Compound, System, Functional, Remark, QCC C_Q for In-115 [MHz]
am-InGaZnO4, "In atom (bonded to 5 O; 3.89 Å from the defect) at an O vacancy (charge +2; the missing O was bonded to 2 In and 1 Zn; nearest metals In at 1.9 Å, In at 2.3 Å, Zn at 2.4 Å, Ga at 3.4 Å and Ga at 3.5 Å)", LAK on r²SCAN geometries, "such values missed their lab check, which had only other elements; a learned potential made the glass; includes a lasting rearrangement of the glass", 122